a shorted capacitor of polar (Pca21) Hf0.5Zr0.5O2 (001) between Mo(110) electrodes, 8 cation planes thick, ordered alloy, bcc Mo strained to fit the film, abrupt single-domain model, polarization counted from cubic fluorite, with Al in place of all the outermost cations and 1/2 O removed for each outermost cation at its top interface by RPBE on r²SCAN+rVV10 geometries (remark: not checked against measurements; such voltages were far off in lab checks, mostly with the wrong sign) -> built-in voltage (top electron barrier minus bottom, at zero displacement field) 0.42 V
(111)-oriented polar orthorhombic Hf$_{0.5}$Zr$_{0.5}$O$_2$ (space group Pca2_1) between short-circuited (0001)-oriented ruthenium electrodes, 6 cation planes thick, ordered alloy, hcp Ru strained to fit the film, abrupt single-domain model, polarization counted from cubic fluorite, with 1/2 O added for each outermost cation at its top interface by RPBE on r²SCAN+rVV10 geometries (remark: not checked against measurements; such voltages were far off in lab checks, mostly with the wrong sign) -> built-in voltage (top electron barrier minus bottom, at zero displacement field) 0.34 V